We ran r2SCAN on Bi2Sc6SbTe3 (space group C2/m, no. 12) and found that its formation energy is -1.14 eV/atom.